| formula | space group | case | theory | remark | surface formation energy [J/m^2] |
|---|---|---|---|---|---|
| RuB(10-11) slab | P-6m2 | - | r²SCAN | - | 3.00 |
| In4SiS4 | Pa-3 | (100) surface | r²SCAN | may be polar | 0.69 |
| Nb2Si(001) slab | I4/mcm | - | r²SCAN | - | 2.57 |
| HoIn | Pm-3m | (211) surface | r²SCAN | - | 1.05 |
| PrIn2Bi(111) slab | P4/mmm | - | r²SCAN | - | 0.49 |
| RuGe2 | C2/m | (111) surface | RPBE | - | 1.05 |
| ordered SbTe0.5Se2.5(110) slab | Cmcm | - | r2SCAN+rVV10 | - | 0.14 |
| Pt2Si3(20-21) slab | P63/mmc | - | r²SCAN | - | 1.22 |